Calculated properties

When Ga2AlAs3 [Imm2, no. 44] (+1% biaxial strain in the (001) plane) is calculated with PBEsol, the longest distance from As to its first shell of neighbours is 2.468 Å and the strain normal to the (001) plane is -0.947 %.

When ordered NbAs0.5P0.5 [Imm2, no. 44] is calculated with PBE, the longest distance from As to its first shell of neighbours is 2.647 Å.